{"formula": "AgPt5", "sg": "P4/mmm", "case": "neutral platinum-site vacancy (VPt) (site 1 of 3), 24-atom host supercell", "xc": "LDA", "density of states within about 0.4 eV of the Fermi level [states/eV per atom]": 1.113}
{"formula": "FeNb2S6", "sg": "C2/m", "case": "atomically thin sheet, 1 monolayer", "xc": "PBEsol", "magnetic moment [μB/atom]": 0.24}
{"formula": "stannite Ag2CdGeSe4", "xc": "HSE06", "lattice constant a [Å]": 5.901, "lattice constant c [Å]": 12.26, "density [g/cm³]": 5.575, "mean distance to the nearest neighbour [Å]": 2.488, "shortest distance between two atoms [Å]": 2.381}
{"formula": "Hf5Sb2VZr", "sg": "Amm2", "xc": "PBEsol", "longitudinal speed of sound in a polycrystal [km/s]": 3.987, "transverse speed of sound in a polycrystal [km/s]": 2.009, "elastic Debye temperature [K]": 244.6}
{"formula": "Al3Pt2(11-20) surface", "sg": "P-3m1", "case": "film 6.3 angstroms in thickness", "xc": "HSE06", "remark": "doubtful: it includes the strain energy of another functional's geometry", "surface energy [J/m2]": 1.55}
{"formula": "ordered GaP0.875As0.125", "sg": "R3", "case": "nitrogen substitutional on phosphorus (NP) (site 3 of 3), site fraction 1/14", "xc": "HSE06", "calculated widest gap near the Fermi level [eV]": 0.642, "calculated gap between filled and empty levels [eV]": 0.642}
{"formula": "GaPt4Sn", "sg": "P4/mmm", "case": "cadmium substitutional on gallium (CdGa), site fraction 1/4", "xc": "OFR2", "density of states within about 0.4 eV of the Fermi level [states/eV per atom]": 0.370}
{"formula": "SrIr2SnSb", "sg": "P4/nmm", "case": "(100) surface, 4.4 Å film", "xc": "HSE12s", "calculated band gap [eV]": 0.00}